Calculated properties

crystal	case	functional	remark	nearest-neighbor Al-Co distance (shortest) [Å]	nearest-neighbor Al-Si distance (shortest) [Å]	q_Bader(Al solute) [e]	expansion normal to the boundary relative to the clean boundary [Å]
Al substituting for Si at the Σ5 (310)[001] symmetric tilt grain boundary in fluorite CoSi2	solute coverage 1.12 atoms/nm²	DFT-r2SCAN	a lower structure may exist	2.46	2.54	2.09	0.01